Computed values

Compound & Space group & Method & Remark & Result \\
\hline
tetragonal Ta4Si5As3(001) & P4mm & r²SCAN & on the second side of (001), nearest to As and Ta & Ea(H2(g) dissociative adsorption, r2SCAN) 1.03 eV; r2SCAN transition-state energy for H2 dissociation 1.03 eV; DFT-r2SCAN energy of side-by-side H2 dissociation products 0.25 eV \\
rock-salt TiN(100) & - & r²SCAN & - & Ea(H2(g) dissociative adsorption, r2SCAN) 0.82 eV; r2SCAN E_act for H2_ads dissociation 0.90 eV; r2SCAN transition-state energy for H2 dissociation 0.82 eV; r2SCAN-calculated energy of nondissociative adsorption of H2 -0.08 eV; DFT-r2SCAN energy of side-by-side H2 dissociation products 0.74 eV \\
tetragonal Pd5CdSe(001) & P4/mmm & r²SCAN & - & Ea(H2(g) dissociative adsorption, r2SCAN) 0.01 eV; r2SCAN transition-state energy for H2 dissociation 0.01 eV; DFT-r2SCAN energy of side-by-side H2 dissociation products -0.62 eV \\